{"formula": "Cu₂NiAg", "sg": "F4̄3m", "xc": "PET-OMat-S (machine-learned potential)", "remark": "doubtful: the cell is unstable against strain in DFT", "C11 [GPa]": 131.4, "C12 [GPa]": 142.2, "C44 [GPa]": 76.62}